At the DFT (r2SCAN) level, Ca₂HfRuO₆ [P2₁/c] shows a Ru–O nearest-neighbor distance of 1.99 Å, a Hf–O nearest-neighbor distance of 2.06 Å and a Ca–O nearest-neighbor distance of 2.34 Å.
At the r2SCAN+rVV10 level, ordered Na₀.₅Li₀.₅BaBr₃ [P2₁/c] shows a theoretical bandgap energy of 5.38 eV.
According to r2SCAN+rVV10, CaSnSe₃ [R3̄] has an energy above the convex hull of 110 meV atom⁻¹, a cohesive energy of 3.85 eV/atom, a mass per unit volume of 4.81 g/cc and a formation energy per atom including spin-orbit coupling of -1.087 eV/atom.
At the r2SCAN+rVV10 level, Rb₂IrBr₄F₂ [I4/mmm] shows an energy above the convex hull of 56 meV atom⁻¹, a cohesive energy of 3.40 eV/atom, a mass per unit volume of 4.81 g/cc and a formation energy per atom including spin-orbit coupling of -1.530 eV/atom.
According to DFT (r2SCAN), Ba₂ErPuO₆ [C2/m] has an atomic volume of 16.1 Å3/atom.
At the DFT (r2SCAN) level, Ta₃Ni₅Sb₅ [C2] shows a per-atom electron population of the occupied Sb(5p) states of 3.6 and an antimony 5p band centre (filled states only, valence band top at zero) of -3.36 eV.
According to DFT (r2SCAN), La4Au5Ge2 [P2/m] has a per-atom electron population of the occupied Ge(4s) states of 1.4, a Ge 4s-band center vs. E_F (occupied states) of -8.53 eV, a per-atom electron population of the occupied Ge(4p) states of 2.9 and a Ge 4p-band center vs. E_F (occupied states) of -2.65 eV.
At the DFT (r2SCAN) level, KCu(CO₃)₂ [R3̄] shows a per-atom electron population of the occupied O(2p) states of 4.8 and an oxygen 2p band centre (filled states only, valence band top at zero) of -3.36 eV.
At the DFT (r2SCAN) level, Sr₂YCu₂NbO₈ [P4/mmm] shows an average spin moment per Cu atom including induced moments of 0.62 μB.
According to DFT (r2SCAN), Hf₃Co₂Pd₂As₄ [Pm] has a N(E_F) including spin-orbit coupling of 0.43 per eV per atom.
According to DFT (r2SCAN), Sc₄Mg₅Zr₄ [I4/m] has a magnetisation μ_0M of 0.13 T and a spin polarization P at the Fermi energy of 12 %.
At the r2SCAN+rVV10 level, CaBi2 [I41/amd] shows an E_f of -0.63 eV/atom.